Q: What does PBEsol on HSE06 geometries give for a Ti_Al-Mg_Al pair in 2H-aluminum nitride (charge +1, spin 1/2, about Cs symmetry, nucleus: N with 4 Al at 1.89 to 1.90 Å, 2.9 Å from the atom with the most spin, mean of 2 alike)?
A: The isotropic hyperfine parameter A_iso of ¹⁴N is 1.47 MHz, the ¹⁴N dipolar HFCC A_dip (A∥ = A_iso + 2A_dip) is 3.08 MHz, the C_Q(¹⁴N) is 0.38 MHz and the Voronoi spin population of the atom is 0.059 electrons.

Q: What does DD-PBE0 on HSE06 geometries give for the Rh_Ga defect in wurtzite gallium nitride (P6_3mc, no. 186) (charge +1, spin 1/2, about C1 symmetry, nucleus: N with 3 Ga at 1.94 to 1.99 Å and 1 Rh at 1.98 Å, 1.98 Å from the atom with the most spin)?
A: The isotropic hyperfine parameter A_iso of ¹⁴N is 16.5 MHz, the ¹⁴N dipolar HFCC A_dip (A∥ = A_iso + 2A_dip) is 7.18 MHz, the C_Q(¹⁴N) is 1.49 MHz and the Voronoi spin population of the atom is 0.128 electrons.